Calculated properties

1. glassy germanium-selenium-sulfur (30 at.% Ge, 29 at.% Se and 41 at.% S): r2SCAN with HSE06's shift (remark: a learned potential made the glass; this method failed a lab check: Tauc gap, between like materials) computed optical band gap (Tauc) 2.07 eV
2. glassy Si-B-Sr-Ti-O (cation ratio Si:B:Sr:Ti = 54:21:15:10): r2SCAN with HSE06's shift (remark: a learned potential made the glass) computed optical band gap (Tauc) 4.62 eV, refractive index at 633 nm 1.595
3. glassy Si/Zr-doped Al₂O₃ (14 cation % Si and 6 cation % Zr): r2SCAN with HSE06's shift (remark: a learned potential made the glass) computed optical band gap (Tauc) 5.63 eV, refractive index at 633 nm 1.688
4. glassy Ba-Bi-La-O (cation ratio Ba:Bi:La = 39:38:23): r2SCAN with HSE06's shift (remark: a learned potential made the glass) computed optical band gap (Tauc) 3.31 eV, refractive index at 633 nm 2.058
5. glassy Si-Ti-Li-O (cation ratio Si:Ti:Li = 67:20:13): r2SCAN with HSE06's shift (remark: a learned potential made the glass) computed optical band gap (Tauc) 4.76 eV, refractive index at 633 nm 1.612
6. glassy Hf/Si-doped Al₂O₃ (10 cation % Hf and 7 cation % Si): r2SCAN with HSE06's shift (remark: a learned potential made the glass) computed optical band gap (Tauc) 5.95 eV, refractive index at 633 nm 1.714
7. amorphous Hf59Al30Ta11 oxide: r2SCAN with HSE06's shift (remark: a learned potential made the glass) computed optical band gap (Tauc) 5.21 eV, refractive index at 633 nm 2.004
8. glassy Ta-Al-Hf-O (cation ratio Ta:Al:Hf = 34:33:33): r2SCAN with HSE06's shift (remark: a learned potential made the glass) computed optical band gap (Tauc) 4.96 eV, refractive index at 633 nm 1.971
9. amorphous Ge25Sb18S57: r2SCAN with HSE06's shift (remark: a learned potential made the glass; this method failed a lab check: Tauc gap, between like materials) computed optical band gap (Tauc) 1.43 eV
10. glassy germanium-tellurium-selenium (19 at.% Ge, 54 at.% Te and 27 at.% Se): r2SCAN with HSE06's shift (remark: a learned potential made the glass; this method failed a lab check: Tauc gap, between like materials) computed optical band gap (Tauc) 0.935 eV
11. glassy Hf₂₄.₉Zr₆.₃Al₄.₃Y₃.₉O₃₂.₁N₂₈.₅: r2SCAN with HSE06's shift (remark: a learned potential made the glass) computed optical band gap (Tauc) 3.36 eV, refractive index at 633 nm 2.408
12. amorphous Al75Sc15Hf10 oxide: r2SCAN with HSE06's shift (remark: a learned potential made the glass) computed optical band gap (Tauc) 5.86 eV, refractive index at 633 nm 1.791
13. glassy Sr/Y-doped HfO₂ (10 cation % Sr and 9 cation % Y): r2SCAN with HSE06's shift (remark: a learned potential made the glass) computed optical band gap (Tauc) 5.58 eV, refractive index at 633 nm 2.011
14. amorphous La74Al20Zr6 oxide: r2SCAN with HSE06's shift (remark: a learned potential made the glass) computed optical band gap (Tauc) 5.15 eV, refractive index at 633 nm 2.024
15. amorphous Zr55Ti25Hf20 oxide: r2SCAN with HSE06's shift (remark: a learned potential made the glass) computed optical band gap (Tauc) 4.37 eV, refractive index at 633 nm 2.230
16. amorphous Ti oxide: r2SCAN with HSE06's shift (remark: a learned potential made the glass) computed optical band gap (Tauc) 3.94 eV, refractive index at 633 nm 2.464
17. glassy Al-Mg-Zr-O (cation ratio Al:Mg:Zr = 63:21:16): r2SCAN with HSE06's shift (remark: a learned potential made the glass) computed optical band gap (Tauc) 5.44 eV, refractive index at 633 nm 1.793
18. glassy Si₂₃.₇B₁₇.₁O₃₁.₄N₂₇.₈: r2SCAN with HSE06's shift (remark: a learned potential made the glass) computed optical band gap (Tauc) 5.11 eV, refractive index at 633 nm 1.684
19. glassy Al-Zr-La-Ti-O (cation ratio Al:Zr:La:Ti = 56:17:16:11): r2SCAN with HSE06's shift (remark: a learned potential made the glass) computed optical band gap (Tauc) 4.50 eV, refractive index at 633 nm 1.931
20. glassy germanium-silicon-tellurium-selenium (29 at.% Ge, 24 at.% Si, 31 at.% Te and 16 at.% Se): r2SCAN with HSE06's shift (remark: a learned potential made the glass; this method failed a lab check: Tauc gap, between like materials) computed optical band gap (Tauc) 0.825 eV
21. glassy (Hf₀.₅₆Ti₀.₄₄)O₂: r2SCAN with HSE06's shift (remark: a learned potential made the glass) computed optical band gap (Tauc) 4.16 eV, refractive index at 633 nm 2.214
22. glassy germanium-arsenic-sulfur (35 at.% Ge, 26 at.% As and 39 at.% S): r2SCAN with HSE06's shift (remark: a learned potential made the glass; this method failed a lab check: Tauc gap, between like materials) computed optical band gap (Tauc) 0.980 eV
23. glassy Al₃₃.₃Si₇.₈Zr₂.₂O₃₀.₇N₂₆.₁: r2SCAN with HSE06's shift (remark: a learned potential made the glass) computed optical band gap (Tauc) 4.18 eV, refractive index at 633 nm 1.913
24. glassy indium-germanium-antimony-tellurium (7 at.% In, 29 at.% Ge, 23 at.% Sb and 41 at.% Te): r2SCAN with HSE06's shift (remark: a learned potential made the glass; this method failed a lab check: Tauc gap, between like materials) computed optical band gap (Tauc) 0.440 eV